Computed values

Within PBEsol (partly with r2SCAN force constants) + T-matrix and Boltzmann transport, the chlorine interstitial in cubic BAs [F-43m] ([defect] = 1×10²⁰ cm⁻³, q = +1, ignoring scattering from mobile carriers) (remark: the same calculation in r2SCAN missed its lab check on dopants that give free carriers; from a small supercell, whose images affect the defect strongly; rough, as an atom is too loosely held to be harmonic) is found to have a reduction of the lattice thermal conductivity at 300 K of 88 % and an added thermal resistivity at 300 K of 6.0 m K/kW.
Within PBEsol (partly with r2SCAN force constants) + T-matrix and Boltzmann transport, potassium incorporated on the gallium sublattice in β-Ga$_2$O$_3$ [C2/m] (octahedral Ga site, -2 charge state, free-carrier scattering neglected, defect concentration 1×10²⁰ cm⁻³, directionally averaged) (remark: the same calculation in r2SCAN missed its lab check on dopants that give free carriers; the defect's scattering is probably a little low; probably a little high, from the phonon mesh) is found to have a reduction of the lattice thermal conductivity at 300 K of 23 % and an added thermal resistivity at 300 K of 17 m K/kW.
Within HSE06 (partly with r2SCAN force constants) + T-matrix and Boltzmann transport, manganese incorporated on the indium sublattice in bixbyite In$_2$O$_3$ [Ia-3] (indium site with C2 site symmetry, charge +1, 3 unpaired electrons, no scattering by free carriers, 1e20 defects per cm³) (remark: the same calculation in r2SCAN missed its lab check on dopants that give free carriers; the defect's scattering is probably a little low; leaves out scattering by the defect's spin or reorientation) is found to have a reduction of the lattice thermal conductivity at 300 K of 7.2 % and an added thermal resistivity at 300 K of 6.1 m K/kW.
Within HSE06 (partly with r2SCAN force constants) + T-matrix and Boltzmann transport, strontium incorporated on the silicon sublattice in zinc-blende GeSi (ordered host, q = 0, Sr relaxes off-site to an interstitial-like position next to a vacancy, n$_{def}$ = 1 × 10²⁰ cm⁻³) (remark: the same calculation in r2SCAN missed its lab check; rough, as its electronic state depends on the k-points; the real, disordered material conducts heat much less well; rough, as an atom is too loosely held to be harmonic) is found to have a reduction of the lattice thermal conductivity at 300 K of 80 % and an added thermal resistivity at 300 K of 29 m K/kW.
La on Be's site in wurtzite BeO [P63mc] (charge +1, no free-carrier scattering, 1e20 defects/cm³, averaged over directions) was studied in r2SCAN + T-matrix and Boltzmann transport (remark: this method missed its lab check on dopants that give free carriers; the defect's scattering is probably a little low), where its reduction of the lattice thermal conductivity at 300 K equals 69 % and its added thermal resistivity at 300 K equals 6.2 m K/kW.
Arsenic incorporated on the oxygen sublattice in α-Al$_2$O$_3$ (defect conc. 1E20/cm³, zero charge, 1 unpaired e⁻, directional avg.) was studied in r2SCAN + T-matrix and Boltzmann transport (remark: this method missed its lab check; leaves out scattering by the defect's spin or reorientation), where its reduction of the lattice thermal conductivity at 300 K equals 35 % and its added thermal resistivity at 300 K equals 13 m K/kW.
Cadmium incorporated on the carbon sublattice in 4H-SiC [P6$_3$mc] (4H structure, hexagonal C lattice site, charge-neutral, spin moment 2 μ$_B$ per defect, 1×10²⁰ defects per cm³, orientation-averaged) was studied in HSE06 (partly with r2SCAN force constants) + T-matrix and Boltzmann transport (remark: the same calculation in r2SCAN missed its lab check; leaves out scattering by the defect's spin or reorientation; from a small supercell, whose images affect the defect strongly), where its reduction of the lattice thermal conductivity at 300 K equals 74 % and its added thermal resistivity at 300 K equals 5.9 m K/kW.
Within HSE06 (partly with r2SCAN force constants) + T-matrix and Boltzmann transport, interstitial Ni in zinc-blende InP [F-43m] (charge +1, 1 unpaired electron, no free-carrier scattering, 1e20 defects/cm³) (remark: the same calculation in r2SCAN missed its lab check on dopants that give free carriers; the defect's scattering is probably a little low; leaves out scattering by the defect's spin or reorientation; from a small supercell, whose images affect the defect strongly) is found to have a reduction of the lattice thermal conductivity at 300 K of 63 % and an added thermal resistivity at 300 K of 24 m K/kW.